Formula	System	Functional	Remark	Result
TaN(10-11) surface reaction Ta(NH3)F5* → Ta(NH2)F5* + H* (ε phase, N-terminated slab)	-	harmonic transition-state theory on RPBE//rev-vdW-DF2	the barrier may be far too high, as the path may not begin at the reactant's lowest pose	log10(kf/s⁻¹) at 200 °C -5.0; log10(kf/s⁻¹) at 300 °C -1.8; log10(kf/s⁻¹) at 400 °C 0.4
HfO2:Ti (25 cat%) in the monoclinic P21/c phase	no applied stress, one SQS realization with cell contents Hf24Ti8O64	PBEsol	not checked against measurements	shortest pseudocubic lattice parameter 5.021 Å; middle pseudocubic lattice parameter 5.108 Å; long-axis lattice parameter of the pseudocubic cell 5.225 Å